At the DFT-PBEsol level, rhombohedral KBa2InBr6 (space group R3) shows a lowest optical phonon frequency at Γ (imaginary shown as negative) of 33.86 1/cm, a mean high-frequency relative permittivity of 3.200, a zero-frequency electronic refractive index (directional average) of 1.789 and an optical birefringence (extraordinary minus ordinary) of -0.030.

According to DFT-r2SCAN, tetragonal Ni6Ga4AlTl (space group I4/mmm) has a lowest optical phonon frequency at Γ (imaginary shown as negative) of 56.27 1/cm.

According to DFT-HSE06, cubic FePdRhGe (space group F-43m) (remark: doubtful: the run may have ended in a false, metastable or unconverged electronic or spin state) has a lowest optical phonon frequency at Γ (imaginary shown as negative) of -290.5 1/cm.

At the DFT-r2SCAN level, orthorhombic CaAu (space group Cmcm) shows a lowest optical phonon frequency at Γ (imaginary shown as negative) of 59.78 1/cm.